Calculated properties

Al1 N1, Os_Al center, charge -1, spin 1, about C3v symmetry, nucleus: Al with 4 N at 1.88 to 1.90 Å, 5.42 Å from the atom with the most spin, mean of 3 alike / hybrid DFT (HSE06) (remark: the isotropic part lacks core polarization) / smallest-magnitude principal component of A(²⁷Al): 1.67 MHz / principal ²⁷Al hyperfine coupling of second-largest magnitude: 1.68 MHz / largest-magnitude principal value of the ²⁷Al hyperfine tensor: 2.25 MHz
O1 Zn1, Cu_Zn-V_Zn associate, overall spin moment 3 μB when the defect charge is 0, 2 μB when it is -1 / hybrid DFT (HSE06) (remark: a lower electronic state was found; the carrier changes its orbital on the way; from an extrapolated curve; such barriers missed their lab check, and real ones can be far lower) / E_b,n (classical, CC diagram, q = 0 before capture): 0.21 eV / classical activation energy for hole capture at charge -1, from the CC diagram: 0.01 eV
monoclinic ZrO2, space group P21/c, ε_xx = ε_yy = -2% referred to the polar phase's (101) plane, this phase's own lowest-energy orientation / r2SCAN+rVV10 (remark: not checked against measurements; the monoclinic phase is strongly distorted) / energy referenced to the polar Pca21 film: 30.5 meV per formula unit
a-In-Zn-O (cation ratio In:Zn = 1:3), O atom (bonded to 4 Zn; 3.17 Å from the defect) at interstitial H (charge -1; as H on metal; nearest metals Zn at 1.7 Å, Zn at 1.8 Å, Zn at 2.4 Å, Zn at 3.0 Å and Zn at 3.3 Å) / DFT (r2SCAN) (remark: not checked against measurements; a learned potential made the glass; it may ionize in a larger cell; usually not the lowest form at this charge; without the cell's charged background, about 0.2 eV higher per unit of positive charge; with the core hole its sign may differ) / initial-state contribution to the O 1s binding energy shift from the average over O atoms in the defect-free film: -0.15 eV / initial-state O 1s core-level binding energy shift relative to the same atom in the defect-free structure: 0.10 eV
beta-Ga2O3, N_O-Zn_Ga associate, charge +2, spin 1, on the Ga site with 4 O at a mean 1.84 Å and the O site with 3 Ga at a mean 1.91 Å, about C1 symmetry, nucleus: Ga with 4 O at 1.78 to 2.05 Å, 2.77 Å from the atom with the most spin / r2SCAN on HSE06 geometries (remark: the ground state is unsure) / C_Q(⁶⁹Ga): 68.1 MHz / Voronoi spin population of the atom: 0.020 electrons
Si3H8* → SiH3SiH2SiH2* + H* on Si-terminated RhSi(011) (MnP type, b < a < c) with 10.1 F nm⁻² preadsorbed, periodic surface cell of 1.58 square nanometres / optB88-vdW//rev-vdW-DF2 (remark: the same calculation in rev-vdW-DF2 missed its lab check on clean surfaces' barriers; the layer has a lower arrangement that the search missed; the surface itself rearranges; counts from the reactant's rearranged layer; may include a further rebuilding of the surface; a lower path, on which other bonds change too, may exist; the barrier may be too low, as DFT didn't follow the whole path; any barrier to entering the layer is left out; DFT didn't follow the whole path) / apparent activation barrier, referenced to the gas-phase reactant: -0.82 eV
bixbyite Y2O3, diffusion of the Hf_Y-V_Y complex, path: the lowest for long-range travel, charge -2 / DFT (r2SCAN) (remark: a rival form or path lies close; not checked against measurements) / migration volume (positive if pressure raises the barrier): 6.8 Å^3 / rate of change of the diffusion barrier with equibiaxial tensile strain in the (001) plane, lowest value over orientations: -269 meV/% / dE_m/dε for in-plane biaxial strain, (001) plane (ε > 0 in tension, max. over orientations): 69 meV/% / smallest signed change in migration barrier per unit tensile strain over all orientations, uniaxial stress along [110]: -155 meV/% / maximum strain derivative of the migration barrier over orientations, uniaxial stress along [110] (tensile strain positive): 52 meV/%
added Ru atom in a-SrTiO3, charge +4, Fermi level at the gap centre, ⟨lowest-energy site⟩ averaged over the simulation cells / r2SCAN+rVV10 on r2SCAN geometries (remark: not checked against measurements; a learned potential made the glass) / heat of solution relative to bulk Ru: 2.66 eV / formation energy with μ_Ru set to the energy of an isolated Ru atom: -4.01 eV
MoC [P-6m2], Y migration by the vacancy mechanism, on Mo's site, paired with a vacancy of Mo / DFT (r2SCAN) (remark: this method missed its lab check) / extrinsic diffusion activation energy (fixed vacancy concentration): 2.21 eV
silicon vacancy near the interface of pseudomorphic silicon on Si0.75Ge0.25(001), at a depth of 7.6 Å in the Si0.75Ge0.25 from interface 1, with 1 Ge + 3 Si as nearest neighbors / hybrid DFT (HSE06) (remark: one site in one model) / M_tot (spin) for charge state -1: 3 Bohr magnetons / smallest Si-Ge spacing across the vacancy for defect charge -1: 3.37 angstrom / Hirshfeld spin population of the most spin-polarized atom, Si, charge state -1: 0.42 Bohr magnetons
fluorinated bixbyite In2O3(111), F areal density 3.4 × 10¹⁴ cm⁻², ligand transfer F* + AlCl(CH3)2 → Cl* + AlF(CH3)2, which hands Cl to a top In atom (originally bonded to 3 O and 3 F), in-plane supercell area: 1.78 nm2 / rev-vdW-DF2//r2SCAN+rVV10 (remark: not checked against measurements) / ΔE of the deepest bound state found vs. the separated reactants: -2.51 eV / ΔE_rxn from the most strongly bound state found to the separated products: 1.91 eV
4H-SiC [P63mc], Si_C-F_i associate, 4H polytype, charge 0, spin 1/2, on the hexagonal site of C, about Cs symmetry, nucleus: Si with 3 C at 1.87 to 1.88 Å and 1 Si at 2.18 Å, 2.18 Å from the atom with the most spin, mean of 2 alike / r2SCAN on HSE06 geometries (remark: this charge is never the stable one; the isotropic part lacks core polarization) / isotropic HFCC of ²⁹Si: -4.03 MHz / axial component b of the ²⁹Si hyperfine tensor (A∥ = a + 2b): -2.76 MHz
reaction Ru(cymene)(tmm)* → Ru(cyclo[C(C(CH3)2)CHCHC(CH3)CHCH])(tmm)* + H* on Ru(0001) precovered with 10.1 H per nm², 1.59 nm² cell, cymene: p-cymene, tmm: trimethylenemethane / rev-vdW-DF2 (remark: this method missed its lab check on clean surfaces' barriers; the search may have missed a lower arrangement of the layer; any barrier to entering the layer is left out) / apparent activation barrier, referenced to the gas-phase reactant: -1.16 eV
Ga1 N1, Mn_Ga-V_Ga associate, charge -3, spin 2, about Cs symmetry, nucleus: Ga with 4 N at 1.87 to 1.97 Å, 3.14 Å from the atom with the most spin, mean of 2 alike / PBEsol on HSE06 geometries (remark: may be spin-contaminated) / C_Q(⁶⁹Ga): -20.7 MHz / Voronoi spin population of the atom: 0.021 electrons
Hf1 O4 Zr1 [Pc], Mg_Hf-Si_Hf associate, polar orthorhombic phase, Hf and Zr in alternate (001) planes, charge -1, spin 1/2, about C1 symmetry, nucleus: Hf with 7 O at 2.04 to 2.20 Å, 2.04 Å from the atom with the most spin / r2SCAN on HSE06 geometries (remark: this charge is never the stable one) / Voronoi spin population of the atom: -0.017 electrons
Cd1 Te1, V_Cd-V_Te associate, charge +2, atom: Cd with 3 Te at 2.74 to 2.78 Å, 3.5 Å from the defect / DFT (r2SCAN) / ground-state partial charge on cadmium from Bader analysis: 0.58 e / change in Cd Bader charge relative to the perfect crystal: -0.02 e
the reaction SiH2I2* → SiH2I* + I* on Si-terminated CoSi2(111) precovered with 6.3 I per nm², 1.12 nm² cell / optB88-vdW//rev-vdW-DF2 (remark: the same calculation in rev-vdW-DF2 missed its lab check on clean surfaces' barriers; the layer has a lower arrangement that the search missed; a lower path may have been missed) / activation energy from the adsorbed reactant: 1.26 eV / apparent activation barrier, referenced to the gas-phase reactant: 0.64 eV
amorphous InGaZnO4, In atom (with a share of the trapped electrons; neighbours O at 2.06, 2.20 and 2.30 Å; nearest metal Zn at 2.64 Å; 3.51 Å from the defect) at interstitial H (charge -1; as a hydroxyl; nearest metals Ga at 2.6 Å, Ga at 2.7 Å, In at 2.9 Å, Ga at 3.0 Å and Ga at 3.4 Å) / DFT (r2SCAN) (remark: such values missed their lab check, which had only other elements; a learned potential made the glass; metals trap two of the electrons, and in HSE06 such forms are almost never as stable as charge +1; includes a lasting rearrangement of the glass) / ¹¹⁵In NMR quadrupolar coupling parameter C_Q: 390 MHz / electric-field-gradient (EFG) asymmetry η: 0.80
amorphous indium gallium zinc oxide with an atomic ratio of In:Ga:Zn = 3:2:1, O atom (neighbours Zn at 1.99 Å (which has 4 O), In at 2.07 Å (6 O), In at 2.11 Å (6 O), In at 2.61 Å (5 O); 2.44 Å from the defect) at interstitial H (charge -1; as H on metal; nearest metals In at 1.8 Å, In at 1.9 Å, Zn at 3.0 Å, In at 3.2 Å and Ga at 3.2 Å) / DFT (r2SCAN) (remark: not checked against measurements; a learned potential made the glass; usually not the lowest form at this charge; includes a lasting rearrangement of the glass; without the cell's charged background, about 0.2 eV higher per unit of positive charge; with the core hole its sign may differ) / initial-state contribution to the O 1s binding energy shift from the average over O atoms in the defect-free film: 0.03 eV / initial-state O 1s core-level binding energy shift relative to the same atom in the defect-free structure: -0.39 eV
alpha-cristobalite SiO2 (101) surface carrying 4.9 × 10¹⁴ single silanols/cm², loss peak (mostly the O-H stretch of weakly hydrogen-bonded OH bonded to Si; the higher in wavenumber of 2 such) in the infrared difference spectrum (after less before, reacting groups only, field normal to the surface, 20 cm-1 line width) of the step O-MoOCl3* + H → O-MoOCl2* + HCl (earlier: MoOCl4 binds at O-H and loses Cl as HCl), slab model with a cell area of 1.6 nm² / r2SCAN+rVV10 (remark: such values missed their lab check in r2SCAN+rVV10; the product may have lower forms) / harmonic frequency: 3790 1/cm
reaction HF* → F* + H* on Si-terminated tetragonal WSi2(112) precovered with 12.1 F per nm², periodic surface cell of 1.24 square nanometres / RPBE//rev-vdW-DF2 (remark: not checked against measurements; the surface itself rearranges; an adsorbed state may be short-lived; the layer has a lower arrangement that the search missed; the search may have missed a lower arrangement of the layer; may include a further rebuilding of the surface) / ΔE_r (each adsorbed species calculated separately): -0.84 eV
aqueous conversion of [Mn(C2H3O2)(OH)(H2O)4] (distorted octahedral, sextet, ligand bound by 1 carboxyl O) to [Mn(C2H3O2)(OH)(H2O)3] (trigonal bipyramidal, sextet, ligand bound by 1 carboxyl O), balanced by liquid water; ligand, in any protonation state: acetate / ωB97M-V/SMD//B3LYP-D4 with no outer waters (remark: not checked against measurements) / standard free energy change ΔG° at 25 °C: -9.2 kJ/mol
otherwise clean Si(001) surface in its 2×1 reconstruction under +3.0% in-plane strain, reaction SiH3* → SiH2* + H* (decomposition of an adsorbed fragment; the group's H moves to a surface Si atom that is two bonds from its site) at the two atoms of one dimer (Si-SiH3 and Si-H), 2.51 nm² simulation cell / r2SCAN+rVV10 (remark: this method missed its lab check on barriers; a bare dimer is flat rather than buckled in some state; a spin crossing wasn't calculated; on this stretched face a flat dimer may be lower) / forward barrier from the beginning of the reaction path: 0.86 eV
B2 Ta1 [P6/mmm], bound O–vacancy pair, with the vacancy on the B site, / RPBE on rescaled r2SCAN geometries (remark: not checked against measurements; the real crystal is probably full of vacancies, unlike this ideal one) / log₁₀ c_v for 50% O trapping at 100 °C (c_v in vacancies per host atom): -8.7 / log₁₀ c_v for 50% O trapping at 400 °C (c_v in vacancies per host atom): -5.1 / log₁₀ c_v for 50% O trapping at 800 °C (c_v in vacancies per host atom): -3.5